When silver incorporated on the aluminum sublattice in rhombohedral perovskite BiAlO3 (1-in-8 replacement) is calculated with r²SCANh, the calculated widest gap in the density of states around E_F is 2.124 eV, the calculated HOMO-LUMO gap is 1.812 eV, the total magnetic moment per cell is 2 μ_B and the highest spin moment of any atom is 0.854 μ_B.
When a neutral Cu interstitial in InGa3As4 [Pmm2] (32-atom cell) is calculated with r²SCAN, the maximum atomic displacement in the host lattice is 0.057 angstrom.
When a neutral barium interstitial in BaAu2GeSn [P4/nmm] (30-site supercell, all Δμ = 0 relative to the elemental phases) is calculated with r²SCAN+D3(BJ)-ATM, the defect formation enthalpy ΔH_f is 2.21 eV.
When BaSrZnSeO6 [F-43m] is calculated with GGA-PBEsol, the ΔE_f is -1.84 eV atom⁻¹.
We ran PET-OMat-S (machine-learned potential) on a (100)-oriented surface of WCoNi2 [I4/mmm] (7.0-Å-thick slab) and found that its specific surface energy is 2.83 J/m².
When a (001)-oriented slab of Pt4NiCu4 (~7 Å thick, indexed on the ordered crystal's axes, outermost Cu replaced by Au) is calculated with WC (remark: doubtful), the density of states N(E) averaged over approximately E_F ± 0.2 eV is 0.973 states/eV per atom.
We ran r²SCAN on the (010) surface of Ti4MoBi [C2/m] (5.1 Å film) and found that its specific surface energy is 1.90 J/m².
When antimony incorporated on the niobium sublattice in A15 Nb3Sn (1-in-24 replacement) is calculated with PET-MAD-S 1.6 (machine-learned potential), the substitution energy E_sub is 0.99 eV.
We ran r²SCAN on a (100)-oriented surface of ScRu2Ga2 [P4/mbm] (7.0-Å-thick slab) and found that its specific surface energy is 2.12 J/m².
When germanium incorporated on the indium sublattice (site 3 of 8) in In8Te2Se3S3 [Pm] (1-in-16 replacement) is calculated with HSE06+D3(BJ), the calculated HOMO-LUMO gap is 0.000 eV.
When YTiO3 [R3c] is calculated with GGA-PBEsol, the energy of mixing ΔE_mix (reference states: Ti2O3 and Y2O3, both in space group R-3c) is 31.85 meV per atom, the ν (Hill average) is 0.317, the isotropic aggregate V_P is 7.006 km s⁻¹, the transverse acoustic velocity v_T in polycrystalline form is 3.626 km s⁻¹ and the θ_D from elastic constants is 532.0 K.
We ran rev-vdW-DF2 on neutral indium on the antimony site (site 1 of 2) in InSb4Te7 [P-3m1] (36-site supercell, all Δμ = 0 relative to the elemental phases) and found that its defect formation enthalpy ΔH_f is -0.42 eV.
When the neutral hydrogen interstitial in NaYO2 [C2/c] (32-atom supercell) is calculated with GGA-PBEsol, the total magnetic moment per cell is 1 μ_B and the highest spin moment of any atom is 0.084 μ_B.
We ran HSE on a neutral platinum vacancy defect in RbKPtTe2 [Imm2] (40-site supercell, all Δμ = 0 relative to the elemental phases) (remark: doubtful: it includes the strain energy of another functional's geometry) and found that its defect formation enthalpy ΔH_f is 2.78 eV.
We ran r²SCAN+rVV10 on copper incorporated on the nickel sublattice in Sr2NiSi3 [Pmm2] (1-in-4 replacement) and found that its density of states N(E) averaged over approximately E_F ± 0.4 eV is 0.358 states/eV per atom.
When Hf substituting for Bi (site 1 of 3) in Bi3InSe6 [Cm] (1 in 9) is calculated with r²SCAN+D3(BJ), the unit-cell edge length a is 7.093 angstrom, the lattice constant b is 4.097 angstrom, the lattice constant c is 19.40 angstrom, the average bond length at the dopant site (6 nearest neighbors) is 2.704 angstrom and the volumetric strain based on volume per atom is -0.346 %.
When the (11-20) surface of BaNi3 [R-3m] (8.1 Å film) is calculated with r²SCAN (remark: doubtful: the cells may be in different spin or electronic states, so their differences needn't come from the stated change), the density of states N(E) averaged over approximately E_F ± 0.2 eV is 1.275 states/eV per atom.
When the (11-20) surface of Si5C3 [P3m1] (7.9 Å film) is calculated with r²SCAN, the E_vac − E_F is 4.90 eV.
We ran PET-MAD-S 1.6 (machine-learned potential) on Sc5Ru4Rh [P4/mmm] and found that its B_0 is 128 GPa.
When hafnium incorporated on the scandium sublattice (10-fold site) in Sc2PdZn5 [P21/m] (1-in-8 replacement) is calculated with HSE (remark: doubtful: it includes the strain energy of another functional's geometry), the substitution energy E_sub is 0.53 eV.
We ran MS-B86bl on RuSn2 [I4/mcm] (remark: doubtful: it includes the strain energy of another functional's geometry) and found that its ΔE_f is -0.18 eV atom⁻¹.
When ordered NpAs0.5P0.5 [P4/mmm] is calculated with MACE-MPA-0 (machine-learned potential), the volume per atom is 20.3 Å^3/atom.
When a (100)-oriented surface of Li2TlAsS4 [I-42m] (16.5-Å-thick slab) is calculated with GGA-PBEsol, the electron affinity χ is 4.58 eV.
We ran r²SCAN on a (001)-oriented surface of ZrTiN [C2/m] (14.8-Å-thick slab) and found that its density of states N(E) averaged over approximately E_F ± 0.2 eV is 0.817 states/eV per atom.
We ran GGA-PBEsol on a (111)-oriented surface of RhIn2 [Fm-3m] (14.5-Å-thick slab) and found that its specific surface energy is 0.96 J/m².
We ran r²SCAN on a neutral P vacancy (4-fold site) in La2Ir2Pt2P3 [I-4m2] (36-atom cell, from the pure elements) and found that its defect formation enthalpy ΔH_f is 3.89 eV.
We ran r²SCAN on the (100) surface of LaYO2Te [I4mm] (8.0 Å film) and found that its calculated minimum direct energy gap is 1.724 eV.
When In substituting for Sb in Zr6RhSb2 [P31m] (1 in 6) is calculated with PET-OMat-S (machine-learned potential), the substitution energy E_sub is 1.25 eV.
When ordered Hf0.5Ti0.5Te2 [Imma] is calculated with GGA-PBEsol, the volume per atom is 27.9 Å^3/atom.
We ran HSE on a neutral magnesium vacancy defect in MgY2HfO6 [R3] (40-atom supercell) and found that its calculated widest gap in the density of states around E_F is 4.345 eV, its calculated HOMO-LUMO gap is 0.354 eV, its total magnetic moment per cell is 2 μ_B and its highest spin moment of any atom is 0.599 μ_B.
We ran r²SCAN on a (11-20)-oriented surface of CoPd3 [R-3m] (4.0-Å-thick slab) and found that its density of states N(E) averaged over approximately E_F ± 0.2 eV is 1.050 states/eV per atom, its spin polarization ratio near the Fermi energy is -66.27 % and its highest spin moment of any atom is 2.247 μ_B.
We ran HSE06+D3 on a two-dimensional structure of LaH2Cl [R-3m] (3L) and found that its ionization energy is 6.59 eV.